Computed values

We ran r2SCAN+rVV10 on RbBiZnSe3 [P21/m, #11] and found that its EFG Vzz (Rb) is -1.60 ×10²¹ V/m², its electric field gradient asymmetry η at the rubidium nucleus is 0.74, its magnitude of the Rb quadrupole coupling constant is 5.16 MHz, its highest-frequency Rb NQR line is 2.81 MHz, its EFG Vzz (Bi) is -8.49 ×10²¹ V/m² and its electric field gradient asymmetry η at the bismuth nucleus is 0.32.
When YHfIn [P4/nmm, #129] is calculated with r2SCAN, the enthalpy of formation is -0.34 eV/atom.